Calculated properties

According to HSE06 ΔSCF, an added Se atom (bonded to 2 Si at 2.29 to 2.30 Å and 1 Al at 2.38 Å; 1.4 Å into the amorphous Si3N4 from the interface at the metal face (0001) of Al0.25Ga0.75N) at an N dangling bond (backed by two Si and one Al) with Se in place of the N (charge +2; 1.4 Å into the amorphous Si3N4 from the interface at the metal face (0001) of Al0.25Ga0.75N) in a stack of Si₃N₄ on polar Al₀.₂₅Ga₀.₇₅N surfaces (remark: atoms' shifts narrowly missed their lab check; one small model of the interface; includes a wider rearrangement of the stack; its carriers may lie in a trap of the stack's own; a bond of the stack has broken) has a Se 3d core-level shift vs. H₂Se gas (solid BE from the Al₀.₂₅Ga₀.₇₅N VBM, gas BE from the vacuum level) of -9.21 eV.